First-principles data

r2SCAN meta-GGA predicts that Pt_{Ru}^0 in RuPt4Pd in P4/mmm (54-atom cell) has a density of states within about 0.4 eV of the Fermi energy of 1.276 states/eV per atom. r2SCAN meta-GGA predicts that the MgPt2Al (110) surface in P4/mmm (6.1 Å film) has an avg. NN distance rNN of 2.614 Å, a geometric slab thickness excluding atomic radii of 4.417 Å and a minimum interatomic distance of 2.475 Å. rVV10 predicts that Te_{i}^0 in Fe3GeTe2 in P63/mmc (36-atom cell) has a density of states within about 0.4 eV of the Fermi energy of 0.829 states/eV per atom, a DOS spin polarization near EF of -26.16 %, a net spin magnetic moment per cell of 36.78 μ_B and a maximum atom-resolved spin moment of 2.522 μ_B. optB88-vdW predicts that NbWMo2C2 in P21 (remark: doubtful: it includes the strain energy of another functional's geometry) has a formation energy of -0.27 eV atom⁻¹. r2SCAN meta-GGA gives Fe in P6/mmm a magnetic moment per atom of 2.61 μB per atom. Experiment gives Fe (bcc α) a saturation moment per atom of 2.2 μB. r2SCAN meta-GGA gives Zn_{Fe} in MnFe2Ga3 in Cmmm (1 in 12) a unit cell dimension a of 3.754 Å, a unit-cell parameter b of 11.32 Å, a c lattice constant of 3.762 Å, a ⟨d⟩ from the doped site to its 12 NNs of 2.680 Å and a ΔV_atom/V_atom of 0.694 %. GGA-PBEsol gives Y_{Cr} (12-fold site) in A15 Cr (1 in 32) an energy of substitution of 4.27 eV. GGA-PBEsol gives the BaGaAl (11-20) surface in P-6m2 (13.3 Å film) a computed bandgap energy of 0.00 eV. r²SCAN+SOC gives the BaCuSi (001) surface in P213 (6.5 Å film) (remark: doubtful: it includes the strain energy of another functional's geometry) a surface energy σ of 0.74 J m⁻². DFT-LDA gives NaAcPb2Se2S2 in Imm2 a computed bandgap energy of 1.03 eV. N12 predicts that Cu_{Ag} in NbAgIn2 in P4/mmm (1 in 8) has a density of states within about 0.4 eV of the Fermi energy of 0.402 states/eV per atom. HSE06 hybrid DFT gives CrGa4 in Im-3m a density of states within about 0.4 eV of the Fermi energy of 0.128 states/eV per atom. GGA-PBEsol gives Cd_{Sr} in SrCu2O3 in Cmmm (1 in 6) a unit cell dimension a of 3.905 Å, a unit-cell parameter b of 11.41 Å, a c lattice constant of 3.434 Å, a ⟨d⟩ from the doped site to its 8 NNs of 2.527 Å and a ΔV_atom/V_atom of -1.976 %. r2SCAN meta-GGA predicts that Si_{Pt}^0 (site 1 of 2) in ScHfPt4Si2 in Amm2 (32-atom cell) has a mean outward relaxation of the nearest neighbours around the defect of -0.037 Å and a maximum host-atom displacement of 0.306 Å. SOGGA predicts that Y3RhPd2InSn2 in Amm2 (remark: doubtful: it includes the strain energy of another functional's geometry) has a formation energy of -0.94 eV atom⁻¹. OFR2 predicts that Pt_{Fe}^0 in TaFePt2 in I4/mmm (36-atom cell) has a density of states within about 0.4 eV of the Fermi energy of 0.548 states/eV per atom, a DOS spin polarization near EF of -42.05 %, a net spin magnetic moment per cell of 18.76 μ_B and a maximum atom-resolved spin moment of 2.482 μ_B. HSE06+BSE gives FrHO in Cmc21 a n(589 nm) with excitonic effects of 1.856. r2SCAN meta-GGA predicts that the RbGeF2Cl (010) surface in P21/m (12.0 Å film) has a CBM depth below vacuum of 2.13 eV. HISS gives LaAg3Sb2 in P-3m1 a computed bandgap energy of 0.24 eV. BLYP gives Cu7Sn in Fm-3m (remark: doubtful) a density of states within about 0.4 eV of the Fermi energy of 0.296 states/eV per atom. r²SCAN+rVV10 gives Tl2MnSnCl6 in R-3 (remark: not the ground state) a maximum atom-resolved spin moment of 4.536 μ_B. HISS predicts that Sr2AlO4 in I4/mmm has a density of states within about 0.2 eV of the Fermi energy of 0.766 states/eV per atom. PET-OMat-S (machine-learned potential) gives As_{Ge} in Ni5Al2Ge in C2/m (1 in 4) an energy of substitution of 0.46 eV. HSE06 hybrid DFT predicts that a neutral Ge-on-Rh antisite in SrPdRhGe2 in P4/nmm (30-atom cell, from the pure elements) (remark: doubtful: it includes the strain energy of another functional's geometry) has an energy of formation of 2.22 eV.